Calculated properties

formula  space group  system  theory  remark  log10 of the diffusion coefficient in m²/s at 100 °C  log10 of the diffusion coefficient in m²/s at 400 °C  log10 of the diffusion coefficient in m²/s at 800 °C  apparent activation energy of the diffusion coefficient at 400 °C [eV]  log10 of the diffusion pre-exponential factor D0 (m²/s) at 400 °C
Mo1 N1  Pnma, #62  interstitial F diffusion, along [100], the slowest diffusion direction  PBEsol + harmonic transition-state theory on rescaled r²SCAN geometries and vibrations  not checked against measurements; the small cell strains the saddle, raising its energy; most of the impurity would be trapped at vacancies, so a measured diffusivity would be lower  -42.0  -25.8  -18.3  2.69  -5.7